formula  symmetry  method  result
LiB  R-3m  r2SCAN+D4  ΔEf -0.2 eV per atom
magnesium telluride (MgTe5)  C2, #5  r2SCAN+rVV10  total magnetic moment per atom 0.0 Bohr magnetons per atom
barium dysprosium gold selenide (BaDyAuSe3)  Cmcm, #63  r2SCAN+rVV10  D_calc 7.73 g/cm3; E_compound − E_competing phases 13 meV per atom
yttrium scandium carbide (Y2ScC2)  P-3m1, #164  r2SCAN+D4  ΔEf -0.5 eV per atom